r2SCAN meta-GGA run on Ag2CuInSe4 (I-42m), (100) surface plane, 3.6-Å-thick slab finished: surface formation energy = 0.21 J/m^2